Calculated properties

We ran GW (G0W0@PBE) on titanium orthosilicate (TiSiO4) in F-43m, no. 216 ((001) in-plane biaxial strain of +1.5%) and found that its calculated band-gap energy is 6.79 eV.
We ran DFT-PBEsol on CdHgSSe in R3m (-4.5% biaxial strain in the (0001) plane) and found that its total energy per atom referenced to zero strain is 32.04 meV atom⁻¹ and its ⟨σ∥⟩ (tension positive) is -4.151 GPa.
We ran DFT-PBEsol on InGaSb2 (indium gallium antimonide) in P3m1, no. 156 and found that its ΔEf is -0.07 eV atom⁻¹.
When Ca2TiSnO6 (calcium titanium tin oxide) in P4/mmm, no. 123 is calculated with DFT-PBEsol, the mean atomic volume is 12.2 A^3/atom.
When Ca2MgH4As2O10 in P-1 is calculated with MACE-MPA-0 (machine-learned potential) (remark: without LO-TO splitting), the top zone-centre optical mode is 2979 1/cm.
We ran DFT-PBEsol on AuGaO2 (gold gallium oxide) in R-3m, no. 166 and found that its ΔEf is -1.25 eV atom⁻¹.
When S1 Te1 Zn2 in P-4m2, no. 115 ((110) in-plane biaxial strain of -2.25%, no out-of-plane cell relaxation) is calculated with PET-OMAD-S (machine-learned potential), the total energy per atom referenced to zero strain is 10.22 meV atom⁻¹ and the ⟨σ∥⟩ (tension positive) is -3.273 GPa.
We ran DFT (r2SCAN) on the Al-In-Mn-Ni compound AlInMnNi in P4/mmm, no. 123 ((001) in-plane biaxial strain of +3%) and found that its net magnetic moment μ is 0.81 μ_B/atom.
We ran DFT (LDA) on Ge1 O4 Sn1 in Cmmm, no. 65 and found that its calculated smallest direct gap is 1.260 eV.
When the Mn-Fe compound MnFe3 in Pmm2, no. 25 is calculated with MEAM (force field), the softest optical mode frequency at q = 0 (negative if unstable) is 102.7 1/cm.
When TaTi3Si4 in Pmmm is calculated with DFT (r2SCAN), the longest Ti bond length in the first coordination shell is 2.915 Å.
We ran PET-OMat-S (machine-learned potential) on monoclinic cobalt monogermanide in C2/m, no. 12 ((001) in-plane biaxial strain of -0.8%) and found that its mean atomic volume is 13.3 A^3/atom.